Compound & Symmetry & Case & Theory & E_surf [J m⁻²] \\
\hline
Cs2PbTe3 & C2/m & (31-2) surface & r²SCAN+rVV10 & 0.24 \\
Li2TeS3 & P21/c & (100) surface & DFT-r2SCAN & 0.16 \\
SnFe3Si(0001) surface & R-3m & - & DFT-r2SCAN & 1.04 \\
CoCa16Si7O32(100) surface & P1 & - & DFT-r2SCAN & 1.00 \\
double perovskite TaInSr2O6(001) surface & - & - & DFT-r2SCAN & 1.27 \\
In2TeSe2(100) surface & I4_1md & - & r²SCAN+rVV10 & 0.49 \\
Sc3ZrO6 & Ia-3 & (110) surface & r²SCAN+rVV10 & 1.41 \\
Al2PtHf6(21-30) surface & P-62m & - & DFT-r2SCAN & 2.10 \\
wolframite-type NbFeO4(011) surface & - & - & DFT-r2SCAN & 1.01 \\
ordered Hf0.5Zr0.5Ru(110) surface & Fm-3m & - & DFT-r2SCAN & 2.41 \\
BaAgZn & P-6m2 & (11-22) surface & DFT-r2SCAN & 0.56 \\
Sc3HfSi8 & Pmm2 & (001) surface & DFT-r2SCAN & 1.59 \\